| compound | symmetry | method | mean Bader charge (La) [e] | mean Bader charge (Y) [e] | mean Bader charge (Ni) [e] |
|---|---|---|---|---|---|
| Ni4YLa | F-43m | DFT (r2SCAN) | 1.08 | 1.50 | -0.64 |